When wolframite-type magnesium molybdate is calculated with SevenNet-l3i5 (machine-learned potential), the B_0 is 129 GPa. When orthorhombic ordered Sr0.5Ca0.5CuAl3 (Amm2) is calculated with DFT (PBEsol), the mean atomic volume is 19.2 Å3/atom. When Mg2YSbO6 (R3) (+1.2% shear strain between [0001] and [1-100]) is calculated with hybrid DFT (HSE06) (remark: doubtful), the orientationally averaged effective hole mass (harmonic average) is 3.333 m0. When monoclinic Nb3Ta8 (C2/m) ((001) biaxial strain, ε_∥ = -3%, ε_⊥ = 0) is calculated with SevenNet-l3i5 (machine-learned potential), the E_strained − E_unstrained is 44.23 meV/atom and the mean in-plane normal stress in the tension-positive convention is -13.72 GPa.